Calculated properties

Q: What does ωB97X-D3(BJ) give for the conversion of Ir(acac)(CO)2 to Ir(SiH2Cl)(acac)Cl(CO)2 by vapor-phase oxidative addition of SiH2Cl2 (acac: acetylacetonate)?
A: The reaction entropy ΔSr (298 K, 1 bar) is -167.4 J/(mol K) and the vibrational zero-point term in ΔrH is 2.0 kJ mol⁻¹.

Q: What does ωB97X-D3(BJ) give for the gas-phase reaction Si(CH3)2(N(CH3)2)2 + Si(OCH3)(OSiH3)3 → Si(CH3)2(OCH3)(N(CH3)2) + Si(OSiH3)3(N(CH3)2) (second reactant: a molecular model of a methoxy group; surface modeled: silica)?
A: The reaction entropy ΔSr (298 K, 1 bar) is 6.3 J/(mol K) and the vibrational zero-point term in ΔrH is 0.2 kJ mol⁻¹.

Task: estimate the ωB97X-D3(BJ) result for the gas-phase oxidative addition Ru(acac)2(CO) + HCl → RuH(acac)2Cl(CO) (acac: acetylacetonate) (remark: a species has a lower, rearranged form).
Answer: reaction entropy ΔSr (298 K, 1 bar) -144.5 J/(mol K) and vibrational zero-point term in ΔrH 9.4 kJ mol⁻¹

Q: What does ωB97X-D3(BJ) (ωB97X-V for some structures) give for the gas-phase reaction RuO4 + SiH3NHSiH3 → RuO3(N(SiH3)2)(OH) (second reactant: a molecular model of an imide bridge; surface modeled: silicon nitride) (remark: a species has a lower, rearranged form)?
A: The reaction entropy ΔSr (298 K, 1 bar) is -166.1 J/(mol K) and the vibrational zero-point term in ΔrH is 5.0 kJ mol⁻¹.